First-principles data

With HSE06 hybrid DFT, we obtain for the In vacancy in ZB InP (charge -2, spin 1/2, about C3v symmetry, nucleus: P with 3 In at 2.51 to 2.53 Å, 4.0 Å from the atom with the most spin, mean of 3 alike) (remark: the isotropic part lacks core polarization) an isotropic ³¹P hyperfine coupling constant of 41.2 MHz and a ³¹P anisotropic hyperfine coupling constant b (A∥ = a + 2b) of 5.08 MHz. With DD-PBE0 on HSE06 geometries, we obtain for the P vacancy in zinc-blende GaP (No. 216) (charge -2, spin 1/2, about C2 symmetry, nucleus: P with 4 Ga at 2.36 to 2.58 Å, 4.01 Å from the atom with the most spin, mean of 2 alike) (remark: this charge is never the stable one; rough, as it's sensitive to the k-mesh; the isotropic part lacks core polarization) an isotropic ³¹P hyperfine coupling constant of 73.1 MHz and a ³¹P anisotropic hyperfine coupling constant b (A∥ = a + 2b) of 4.04 MHz.